DFT results

## LiScAuAl (F-43m)
DFT-PBEsol results
C44: 90.83 GPa
νH: 0.239
longitudinal sound velocity vl (polycrystalline): 5.075 km/s
speed of sound (shear waves, polycrystal): 2.972 km/s
Debye temperature derived from elastic moduli: 388.6 K

## 3R-MoTe2 (R3m)
PBEsol on HSE06 bands + spin-orbit coupling results
remark: doubtful
electron mobility averaged over all directions at room temperature: 89.24 cm2/V·s
electron mobility (⊥ c, 300 K): 83.41 cm2/V·s
μe along c at room temperature: 100.9 cm2/V·s
mean electron mobility in the plane of strain at room temperature: 83.41 cm2/V·s
μn (300 K, normal to strain plane): 100.9 cm2/V·s
300 K hole mobility along the crystallographic c axis: 23.22 cm2/V·s

## trigonal BaSi2 (P-3m1), -2.4% uniaxial deformation along [11-20]
r2SCAN+SOC results
DOS within ~0.2 eV of EF: 0.279 states/eV per atom
average Fermi velocity: 5.724 10⁵ m/s
strain energy per atom: 4.572 meV per atom
σ_uniaxial (tensile > 0): -2.456 GPa

## AlRu2Nb (Fm-3m), +1.5% uniaxial deformation along [111]
MS1 results
DOS within ~0.2 eV of EF: 0.038 states/eV per atom
strain energy per atom: 3.285 meV per atom
σ_uniaxial (tensile > 0): 5.001 GPa

## SnTaZrSe6 (P3m1)
rVV10 results
bulk modulus B0: 37 GPa

## HgAg2Br2I2 (P1), (010) plane strained biaxially by +1.5%
DFT-r2SCAN results
cell volume per atom: 35.4 Å³/atom

## HfCaGeO5 (C2/c), (001) plane strained biaxially by +2%
DFT-r2SCAN results
cell parameter a: 6.966 Å
lattice parameter b: 9.286 Å
unit-cell parameter c: 7.409 Å
mass density: 5.665 g cm⁻³
mean nearest-neighbour distance: 1.885 Å
minimum distance from Ca to its nearest neighbors: 2.252 Å

## Al3MoSc4 (I4/mmm)
PET-OMat-S (machine-learned potential) results
polycrystalline shear modulus in the Voigt-Reuss-Hill approximation: 41.26 GPa
polycrystalline Young's modulus (Hill): 106.0 GPa
C11: 159.4 GPa
C12: 14.93 GPa
C13: 72.31 GPa
C33: 102.0 GPa

## Ni2LaSi2 (I4/mmm)
optB86b-vdW results
cell volume per atom: 16.2 Å³/atom

## In2AlN3 (P-3m1)
DFT-HSE06 results
calculated band-gap energy: 2.23 eV

## ordered CdS0.6Te0.4 (Imm2)
PET-OMat-S (machine-learned potential) results
polycrystalline shear modulus in the Voigt-Reuss-Hill approximation: 16.52 GPa
polycrystalline Young's modulus (Hill): 44.04 GPa
νH: 0.333
longitudinal sound velocity vl (polycrystalline): 3.602 km/s
speed of sound (shear waves, polycrystal): 1.802 km/s
Debye temperature derived from elastic moduli: 194.1 K

## PdTiZr (P4/nmm), (001) plane strained biaxially by -1.6%
EAM (force field) results
remark: doubtful: it relaxed to a cell whose proportions differ from the given one's by over 8%
strain energy per atom: 0.975 meV per atom
mean in-plane normal stress in the tension-positive convention: -0.476 GPa